DFT results

* otherwise hydrogen-terminated Si(001) 2x1 surface, reaction SiHCl(g) → SiHCl* (addition to dangling bonds; the Si atom bridges the two sites) at the two atoms of one dimer (bare Si and bare Si), slab model with a 2.36 nm² lateral cell: r²SCAN+rVV10 (remark: one of the step's bonds has already formed) zero-point correction to the adsorption energy before reaction 0.08 eV